{"compound": "(1 1 1)-oriented Mg2Ca6N surface", "space_group": "Fm-3m, no. 225", "system": "5.9 Å slab", "method": "r²SCAN", "work function [eV]": 3.33}
{"compound": "Zr4RhCo", "space_group": "I422", "system": "neutral B interstitial, 24-atom cell", "method": "HSE", "density of states within about 0.4 eV of the Fermi level [states/eV per atom]": 0.779}
{"compound": "VIr2Zn", "space_group": "P4/mmm", "system": "(110) surface, 5.9 Å film", "method": "GGA-PBEsol", "work function [eV]": 4.98}
{"compound": "chalcopyrite CuAlSe2", "space_group": "I-42d", "system": "Ni substituting for Al, 1 in 10", "method": "r²SCAN", "lattice constant a [Å]": 5.581, "lattice constant c [Å]": 11.04, "mean distance from the doped site to its 4 nearest neighbours [Å]": 2.358, "change in volume per atom [%]": -0.502}
{"compound": "CoZr3Si3", "space_group": "C2/m, no. 12", "system": "neutral vacant zirconium site (Vac_Zr) (8-fold site), 42-atom supercell, referenced to the pure elements", "method": "r2SCAN+SOC", "remark": "doubtful: it includes the strain energy of another functional's geometry", "defect formation energy [eV]": 3.99}
{"compound": "Cs2GeF2Br2Cl2", "space_group": "Fmmm", "method": "HSE", "calculated band gap [eV]": 4.04}
{"compound": "Mn3Hf2Ge", "space_group": "R-3m, no. 166", "system": "neutral vacant hafnium site (Vac_Hf), 24 atoms per supercell", "method": "r²SCAN", "density of states within about 0.4 eV of the Fermi level [states/eV per atom]": 0.872, "spin polarisation near the Fermi level [%]": -39.98, "net spin moment of the cell [μB]": 31.64, "largest spin moment on one atom [μB]": 3.262}
{"compound": "TaNbW6", "space_group": "Cmmm", "system": "neutral Ta-on-Nb antisite, 32-atom cell, from the pure elements", "method": "r2SCAN+D3(BJ)-ATM", "defect formation energy [eV]": -0.14}
{"compound": "Y8Sb3Te4S", "space_group": "R-3m, no. 166", "system": "tungsten incorporated on the antimony sublattice (W_Sb), 1 of 6 replaced", "method": "r²SCAN", "lattice constant a [Å]": 8.605, "lattice constant c [Å]": 21.45, "mean distance from the doped site to its 6 nearest neighbours [Å]": 2.765, "change in volume per atom [%]": 0.271}
{"compound": "TiCuAl", "space_group": "Imma", "system": "In substituting for Al, 1 in 12", "method": "r²SCAN", "lattice constant a [Å]": 4.963, "lattice constant b [Å]": 5.115, "lattice constant c [Å]": 6.938, "mean distance from the doped site to its 6 nearest neighbours [Å]": 2.586, "change in volume per atom [%]": 1.403}
{"compound": "(0 0 1)-oriented ZnAg4 surface", "space_group": "C2/m, no. 12", "system": "9.0 Å slab", "method": "AM05", "surface energy [J/m²]": 1.36}
{"compound": "Hg3STe2", "space_group": "I-4m2, no. 119", "method": "GGA-PBEsol", "calculated band gap [eV]": 0.00}
{"compound": "perovskite NiLaO3", "space_group": "R-3c, no. 167", "system": "strontium incorporated on the lanthanum sublattice (Sr_La), 1 of 8 replaced", "method": "PBEsol+DMFT", "largest lasting moment of a d shell in the paramagnet [μB]": 0.473, "largest instantaneous moment of a d shell [μB]": 1.319}
{"compound": "YFe4Si2", "space_group": "P42/mnm", "system": "(100) surface, 10.5 Å film", "method": "MS-B86bl", "density of states within about 0.2 eV of the Fermi level [states/eV per atom]": 0.556, "spin polarisation near the Fermi level [%]": -11.66, "largest spin moment on one atom [μB]": 2.249}
{"compound": "In8N3P2As3", "space_group": "Pm, no. 6", "method": "MS0", "calculated gap between filled and empty levels [eV]": 0.000}
{"compound": "(1 0 0)-oriented BiCoLa3 surface", "space_group": "I4/mcm, no. 140", "system": "7.4 Å slab", "method": "HSE", "remark": "doubtful", "density of states within about 0.2 eV of the Fermi level [states/eV per atom]": 0.525}